- GaN (gallium nitride), pair made of a missing gallium atom and a substitutional aluminum impurity at the gallium site (VGa–AlGa), charge -2, C1 symmetry, local vibrational mode: the highest of 5 found about its light atoms, mainly a stretch of N-Al: r²SCAN change in harmonic vibrational frequency upon ¹⁵N labeling of one ¹⁴N located 1.80 Å from the Al of the defect -21.0 cm^-1
- splitting of Al(C₂H₅)₂* into Al(C₂H₅)* + C₂H₅* on the mixed aluminum/ruthenium-terminated RuAl(110) surface: rev-vdW-DF2 (remark: this method missed its lab check) forward activation barrier from the adsorbed reactant 0.00 eV